Simulation summary

YbPo (Fm-3m, No. 225)
functional: DFT (r2SCAN)
remark: doubtful
enthalpy of formation: -1.50 eV per atom